Calculated properties

NbNi2Al in #123 by HSE06 => E_f -0.43 eV per atom
Y2SSe2 in #166 by rVV10 => E_f -1.93 eV per atom
LiHg2TlSeS3 in #8 by r²SCAN => E_f -0.50 eV per atom
Zr6GaSi in #187 by N12 => E_f -0.43 eV per atom